Computed values

PET-OMat-S (machine-learned potential) run on cubic PdAgLi2 (Fm-3m) finished: volume = 14.4 Å³/atom